DFT results

Crystal & System & Method & Remark & Direct MPE electron capture cross section at 300 K (initial charge -3) [cm²] & Direct MPE electron capture cross section at 150 K (initial charge -3) [cm²] & Direct MPE electron capture cross section at 450 K (initial charge -3) [cm²] & Nonradiative electron capture coefficient at 300 K, direct multiphonon emission, for a center initially in charge state -3 [cm³/s] & Thermal activation energy of σ$_n$ near 300 K, electron capture at q = -3 [eV] \\
\hline
monoclinic hafnium oxide & Hg atom occupying a Hf lattice site (Hg$_\text{Hf}$), net spin 1 μB at charge -3 and 0 μB at charge -4, in a metastable form at charge -3 & HSE06 + one-dimensional multiphonon theory & one charge is never the lowest (negative U); it has rearranged away from the named sites; the repulsion is overstated; such values missed their lab check badly, and real capture can be far faster & 5e-21 & 1.2e-22 & 2.7e-20 & 4.7e-14 & 0.12 \\